Calculated properties

Calculations on Ba₃PtBi₃ (C2/m, no. 12) with r2SCAN+rVV10 yield an enthalpy of formation of -0.95 eV/atom.
With DFT-r2SCAN, we obtain for SrMg₈Rh₄ (I4/mmm, no. 139) an enthalpy of formation of -0.33 eV/atom.
Calculations on CuMoSbO₆ (P4₂nm, no. 102) with r2SCAN+U yield an enthalpy of formation of -1.58 eV/atom.
With DFT-r2SCAN, we obtain for Mg2Ni2In3 (C2/m) an enthalpy of formation of -0.17 eV/atom.
Calculations on NaLaPo₂ (R-3m, no. 166) with r2SCAN+rVV10 yield an enthalpy of formation of -1.38 eV/atom.
Calculations on Nb₄GaC₂Sb (P-6m2, no. 187) with DFT-r2SCAN yield an enthalpy of formation of -0.52 eV/atom.
Calculations on BaLaBi2Se6 (P21/c) with r2SCAN+rVV10 yield an enthalpy of formation of -1.35 eV/atom.
With DFT-r2SCAN, we obtain for CuInSn (P2₁/m, no. 11) an enthalpy of formation of 0.03 eV/atom.
Calculations on K2ZrGe2O7 (C2/c) with DFT-r2SCAN yield an enthalpy of formation of -2.43 eV/atom.
Calculations on CsRbSiTe₂Se (C2/m, no. 12) with r2SCAN+rVV10 yield an enthalpy of formation of -0.93 eV/atom.
Calculations on PdV2O6 (C2/m) with DFT-r2SCAN yield an enthalpy of formation of -2.01 eV/atom.
With DFT-r2SCAN, we obtain for AcGaIrO₆ (P312, no. 149) an enthalpy of formation of -1.98 eV/atom.
Calculations on C₆H₁₅BrN₂O₄ (P2₁, no. 4) with r2SCAN+rVV10 yield an enthalpy of formation of -0.54 eV/atom.
Calculations on V₂S₃ (P2₁/c, no. 14) with DFT-r2SCAN yield an enthalpy of formation of -1.22 eV/atom.
Calculations on La₆CS₅ (C2/m, no. 12) with DFT-r2SCAN yield an enthalpy of formation of -2.09 eV/atom.
Calculations on Ba2CuGa2 (C2/m) with DFT-r2SCAN yield an enthalpy of formation of -0.29 eV/atom.
Calculations on MgPt₄Zn₂Ge (P4/mmm, no. 123) with DFT-r2SCAN yield an enthalpy of formation of -0.59 eV/atom.
Calculations on La₂Ni₃Cu (Fmmm, no. 69) with DFT-r2SCAN yield an enthalpy of formation of -0.23 eV/atom.
Calculations on Ni₃V(PO₄)₄ (Pm, no. 6) with r2SCAN+U yield an enthalpy of formation of -2.04 eV/atom.
Calculations on BaSr₂Zn₆Al₃ (P4/mmm, no. 123) with DFT-r2SCAN yield an enthalpy of formation of -0.19 eV/atom.
Calculations on Y₂Ni₃PtIn₂ (P3m1, no. 156) with DFT-r2SCAN yield an enthalpy of formation of -0.57 eV/atom.
With DFT-r2SCAN, we obtain for AgPdTe₂ (Pmma, no. 51) an enthalpy of formation of -0.19 eV/atom.
With r2SCAN+rVV10, we obtain for Rb₃Mg₂I₂Br₅ (I4/mmm, no. 139) an enthalpy of formation of -1.77 eV/atom.
With r2SCAN+rVV10, we obtain for La₃SiTe₂ (Fddd, no. 70) an enthalpy of formation of -1.58 eV/atom.